Calculated properties

## molybdenum nickel phosphide MoNiP₂ [#194]
DFT (PBEsol) results
mean linear thermal expansion at 300 K in the full quasi-harmonic approximation by PBEsol: 7.5 10⁻⁶/K
share of the other modes' expansion at 300 K that stiffening modes cancel, by PBEsol: 0.0 %

## SmB₂C₂ [#127]
PBEsol, fully quasi-harmonic results
mean linear thermal expansion at 300 K in the full quasi-harmonic approximation by PBEsol: 6.0 10⁻⁶/K

## scandium nickel hydride ScNi₄H₄ [#87]
PBEsol, fully quasi-harmonic results
mean linear thermal expansion at 300 K in the full quasi-harmonic approximation by PBEsol: 16.2 10⁻⁶/K

## praseodymium bromide PrBr₃ [#176]
PBEsol, fully quasi-harmonic results
mean linear thermal expansion at 300 K in the full quasi-harmonic approximation by PBEsol: 22.5 10⁻⁶/K

## rocksalt HoAs
DFT (PBEsol) results
mean linear thermal expansion at 300 K in the full quasi-harmonic approximation by PBEsol: 10.2 10⁻⁶/K
share of the other modes' expansion at 300 K that stiffening modes cancel, by PBEsol: 0.0 %

## CaLaRu4Si4 [P4/mmm]
DFT (PBEsol) results
mean linear thermal expansion at 300 K in the full quasi-harmonic approximation by PBEsol: 7.5 10⁻⁶/K
share of the other modes' expansion at 300 K that stiffening modes cancel, by PBEsol: 0.0 %

## lanthanum scandium oxide La₃ScO [#221]
DFT (PBEsol) results
mean linear thermal expansion at 300 K in the full quasi-harmonic approximation by PBEsol: 10.5 10⁻⁶/K
share of the positive part of the expansion at 300 K that modes with a negative Grüneisen parameter cancel, by PBEsol: 0.0 %
absolute value of the change of pressure for each kelvin at fixed volume and 300 K by PBEsol: 1.83 MPa/K

## Ir₅Mg₂B₂As [#127]
DFT (PBEsol) results
mean linear thermal expansion at 300 K in the full quasi-harmonic approximation by PBEsol: 9.0 10⁻⁶/K
share of the other modes' expansion at 300 K that stiffening modes cancel, by PBEsol: 0.0 %

## Ni-Al compound Ni₃Al₇ [#229]
DFT (PBEsol) results
mean linear thermal expansion at 300 K in the full quasi-harmonic approximation by PBEsol: 11.1 10⁻⁶/K
share of the other modes' expansion at 300 K that stiffening modes cancel, by PBEsol: 0.0 %

## elpasolite VKCs₂F₆
PBEsol, fully quasi-harmonic results
mean linear thermal expansion at 300 K in the full quasi-harmonic approximation by PBEsol: 41.3 10⁻⁶/K

## nickel beryllium boride Ni₄BeB₄ [#12]
DFT (PBEsol) results
mean linear thermal expansion at 300 K in the full quasi-harmonic approximation by PBEsol: 9.7 10⁻⁶/K
share of the positive part of the expansion at 300 K that modes with a negative Grüneisen parameter cancel, by PBEsol: 0.0 %

## SrCaPb [Pnma]
DFT (PBEsol) results
mean linear thermal expansion at 300 K in the full quasi-harmonic approximation by PBEsol: 18.8 10⁻⁶/K
share of the positive part of the expansion at 300 K that modes with a negative Grüneisen parameter cancel, by PBEsol: 1 %

## nickel tin phosphide Ni₂SnP [#62]
DFT (PBEsol) results
mean linear thermal expansion at 300 K in the full quasi-harmonic approximation by PBEsol: 10.7 10⁻⁶/K
share of the other modes' expansion at 300 K that stiffening modes cancel, by PBEsol: 0.0 %

## LiSmCu2P2 [P-3m1]
DFT (PBEsol) results
mean linear thermal expansion at 300 K in the full quasi-harmonic approximation by PBEsol: 17.8 10⁻⁶/K

## CoAl3O6 [R3]
DFT (PBEsol) results
mean linear thermal expansion at 300 K in the full quasi-harmonic approximation by PBEsol: 5.7 10⁻⁶/K
share of the positive part of the expansion at 300 K that modes with a negative Grüneisen parameter cancel, by PBEsol: 0.0 %

## CrB-type AlHf
DFT (PBEsol) results
mean linear thermal expansion at 300 K in the full quasi-harmonic approximation by PBEsol: 8.7 10⁻⁶/K
share of the other modes' expansion at 300 K that stiffening modes cancel, by PBEsol: 0.0 %

## magnesium copper phosphide MgCu₄P₂ [#136]
DFT (PBEsol) results
mean linear thermal expansion at 300 K in the full quasi-harmonic approximation by PBEsol: 19.1 10⁻⁶/K
share of the other modes' expansion at 300 K that stiffening modes cancel, by PBEsol: 1 %
product of the bulk modulus at 0 K and the squared mean linear expansion at 300 K by PBEsol: 34.1 J/(m³ K²)

## YbAg5 [F-43m]
DFT (PBEsol) results
mean linear thermal expansion at 300 K in the full quasi-harmonic approximation by PBEsol: 22.1 10⁻⁶/K
share of the other modes' expansion at 300 K that stiffening modes cancel, by PBEsol: 0.0 %
product of the bulk modulus at 0 K and the squared mean linear expansion at 300 K by PBEsol: 31.7 J/(m³ K²)

## gadolinium cobalt boride GdCo₄B₄ [#137]
DFT (PBEsol) results
mean linear thermal expansion at 300 K in the full quasi-harmonic approximation by PBEsol: 6.5 10⁻⁶/K
share of the positive part of the expansion at 300 K that modes with a negative Grüneisen parameter cancel, by PBEsol: 4 %

## Ru₄SrAs₁₂ skutterudite
DFT (PBEsol) results
mean linear thermal expansion at 300 K in the full quasi-harmonic approximation by PBEsol: 9.0 10⁻⁶/K
share of the other modes' expansion at 300 K that stiffening modes cancel, by PBEsol: 0.0 %

## Si₈BAs [#1]
DFT (PBEsol) results
mean linear thermal expansion at 300 K in the full quasi-harmonic approximation by PBEsol: 3.0 10⁻⁶/K
share of the other modes' expansion at 300 K that stiffening modes cancel, by PBEsol: 25 %
absolute value of the mean linear thermal expansion at 300 K by PBEsol: 3.0 10⁻⁶/K

## Ca-Mg-Tl compound CaMgTl₂ [#225]
DFT (PBEsol) results
mean linear thermal expansion at 300 K in the full quasi-harmonic approximation by PBEsol: 27.9 10⁻⁶/K
share of the other modes' expansion at 300 K that stiffening modes cancel, by PBEsol: 0.0 %
adiabatic warming under pressure at 300 K by PBEsol: 13.3 K/GPa

## Ca-Er-Ga compound Ca₃ErGa₂ [#26]
DFT (PBEsol) results
mean linear thermal expansion at 300 K in the full quasi-harmonic approximation by PBEsol: 17.3 10⁻⁶/K
share of the positive part of the expansion at 300 K that modes with a negative Grüneisen parameter cancel, by PBEsol: 0.0 %

## calcium cadmium germanide CaCdGe [#189]
PBEsol, fully quasi-harmonic results
mean linear thermal expansion at 300 K in the full quasi-harmonic approximation by PBEsol: 20.2 10⁻⁶/K